{"compound": "CH2C on Rh(111)", "method": "rev-vdW-DF2", "shortest bond from adsorbate C to surface Rh [Å]": 1.97, "C-C bond length within the adsorbate [Å]": 1.41, "C-H bond length within the adsorbate [Å]": 1.09}
{"compound": "hydroxylated α-cristobalite SiO2(101) with 4.9 single silanols per nm²", "system": "reaction O-SiMe3* + SiH2Cl2 → O-SiH2Cl* + SiMe3Cl (inhibitor's displacement; following O-H* + SiMe3(NMe2) → O-SiMe3* + HNMe2; the grafted Si is bonded to one O of the surface), surface supercell of 1.63 nm²", "method": "r²SCAN+rVV10", "remark": "not checked against measurements; other bonds change too", "reverse barrier (from the adsorbed products) [eV]": 2.12}
{"compound": "p(2×2)-reconstructed Si(100) slab (initially adsorbate-free, tilted dimers) with H added at a surface density of 5.1 nm⁻²", "system": "recoil ejection of SiH from the surface, recoil group: whole SiH, direction: outward normal, Si-Si bonds to surface: 3, depth of group's Si below highest atom: 1.39 Å, cell: 1.18 nm², temperature: 0 K", "method": "r²SCAN molecular dynamics", "remark": "not checked against measurements", "outward kinetic energy left to the SiH once it has escaped (estimated after a recoil of 9.696 eV) [eV]": 0.47, "outward kinetic energy left to the SiH once it has escaped (estimated after a recoil of 10.06 eV) [eV]": 1.28}
{"compound": "cubic ruthenium monosilicide (RuSi)", "space_group": "Pm-3m", "system": "freestanding 0.44-nm-thick (100)-oriented thin film, 3 atomic planes, both outermost planes Si, [010] transport at 300 K", "method": "DFT (r2SCAN)", "remark": "not checked against measurements", "ballistic conductance per width (Fermi level shifted by -0.2 eV) [G₀/nm]": 4.70, "ballistic conductance per width (Fermi level shifted by -0.1 eV) [G₀/nm]": 4.83, "ballistic conductance per width (Fermi level shifted by +0.1 eV) [G₀/nm]": 5.34, "ballistic conductance per width (Fermi level shifted by +0.2 eV) [G₀/nm]": 5.70}